Calculated properties

With BEEF-vdW (Quantum ESPRESSO), we obtain for O2 on a one-atom-thick Os overlayer on Co(0001) (strained by +7%, O adatoms at 3/4 ML) an Ea for O2 dissociation of 0.97 eV and a dissociative adsorption energy of O2 of -2.45 eV.

With r²SCAN (VASP, relaxed), we obtain for the gallium impurity in a cavity of the amorphous Ti0.50Si0.50 overlayer at its contact with the silicon substrate (site 2, neighbouring 1 Ti and 5 Si, sample 4) an E_seg (bulk → site) of -0.212 eV, an electron barrier height shift of -0.00409 eV and a ΔV (doped − undoped) of 10.0 Å^3.

With r2SCAN meta-GGA, we obtain for sulfur substituted for silicon at site 3 (next to 2 Ge and 2 Si) in atomic plane 4 of wide sample 3 of an amorphous Ti0.50(Si,Ge)0.50 contact on Si0.5Ge0.5 a ΔV (doped − undoped) of 2.56 Å^3, an energy left over after taking out the dopant atom of 0.0011 eV and a magnitude of the volume change remaining once the dopant is removed of 0.27 Å^3.

Calculations on O/W(110) at +2% strain with the mean of r²SCAN and BEEF-vdW yield an O adatom adsorption energy (1/4 ML) of -4.21 eV, an O adsorption energy (θ = 1/4 → 1/2 ML) of -4.16 eV, a differential O adsorption energy from 1/2 to 1 ML of -3.63 eV, a work function shift at 1/4 ML coverage of -0.056 eV, an O–surface stretching frequency at 1/4 ML of 490 cm^-1 and a ΔE_swap of the top two layers with O adsorbed of 0.00 eV per atom.

Calculations on Se for Si in the film (site 6, with 7 Ti and 2 Si as neighbours) at a contact of amorphous Ti0.50Si0.50 on Si, wide sample 3 with a tunnelling model on HSE06 (our DFT code, unrelaxed) yield a log10 of the specific contact resistance in Ω cm² of -9.28.

Calculations on C hopping along Si⁴⁺-O-Si⁴⁺ in amorphous SiO2, model C (across 42: Si-O-Si 155°) with HSE06 (VASP, on a learned potential's structure) yield a formation energy referenced to the atom in crystalline Si of 4.48 eV and a migration barrier height ΔEm of 0.658 eV.

With PET-MAD (a learned potential, unrelaxed), we obtain for P for Si in plane 1 (site 1, with 4 Ti and 3 Si as neighbours) at a contact of amorphous Ti0.50Si0.50 on Si, sample 3 an E_seg (bulk → site) of -0.0785 eV.

With r²SCAN (our DFT code), we obtain for O2 on O-covered Ti(0001) (θO = 3/4 ML) an Ea for O2 dissociation of 0.00 eV, a dissociative adsorption energy of O2 of -10.6 eV and a surface work function (WF) before interaction with the incident O2 of 4.63 eV.

With LDA (SIESTA, unrelaxed, minimal basis), we obtain for a Σ27(552) grain boundary in Mo with S in hole 1 a specific GB resistivity γ of 0.5513 fΩ m².

With a tunnelling model on HSE06 + SOC, we obtain for As for Si in plane 4 (site 1, with 1 Ge and 3 Si as neighbours) at a contact of amorphous Ti0.50(Si,Ge)0.50 on Si0.5Ge0.5, sample 2 a log10 of the specific contact resistance in Ω cm² of -9.42.

Calculations on the O→O hop of Be across Si⁴⁺ at the (001) Si/SiO2 interface (model A, site 15, θ(Si–O–Si) = 140°, 139°) with HSE06 (VASP, on relaxed structures) yield a formation energy referenced to the atom in crystalline Si of -0.97 eV and a migration barrier height ΔEm of 2.11 eV.

Calculations on oxygen adsorbed on Ag(111) after dosing 3 L O2 at 350 K with PET-MAD (a learned potential) yield a differential adsorption energy ΔE_diff of the last O adatoms of -1.42 eV and an average adsorption energy E_ads per oxygen adatom of -1.46 eV.

With PET-MAD (a learned potential), we obtain for the B-segregated Σ13(510) tungsten grain boundary (interstitial position 1) a ΔE_seg per defect of -4.15 eV and a GB excess volume of 0.347 Å.

Calculations on As for Si in plane 2 (site 4, with 3 Ti and 3 Si as neighbours) at a contact of amorphous Ti0.50Si0.50 on Si, sample 14 with PET-MAD (a learned potential, unrelaxed) yield an E_seg (bulk → site) of 0.0446 eV.

Calculations on Se substituting for Ge in the amorphous Ti0.50(Si,Ge)0.50 contact film on Si0.5Ge0.5 (site 17 with 5 Ti, 1 Ge and 3 Si neighbors, wide sample 3) with r²SCAN (VASP, unrelaxed) yield an E_seg (bulk → site) of -2.32 eV and an electron barrier height shift of -0.00612 eV.

Calculations on Cu migration along the Si⁰-Si³⁺-O pathway at the Si(111)/SiO2 interface (model E, entry 33, Si-Si bond length 2.43 Å, Si-O-Si bond angle 131°) with PET-MAD (a learned potential) yield a formation energy referenced to the atom in crystalline Si of 0.33 eV and a migration barrier height ΔEm of 1.84 eV.